Calculated properties

formula	space group	functional	remark	energy of formation [eV/atom]	measured
MoReS4	Cm	PET-OMat-S (machine-learned potential)	doubtful: it includes the strain energy of another functional's geometry	-0.6	-
NiAs	Cmc21	PET-OMat-S (machine-learned potential)	doubtful	-0.3	NiAs (hexagonal, P63/mmc): formation enthalpy = -72 kJ/mol (298 K)
Cd2GaTaAs4	Pmm2	LDA	-	0.0	-
YSc2Al2N5	I4mm	vdW-DF-C09	-	-1.9	-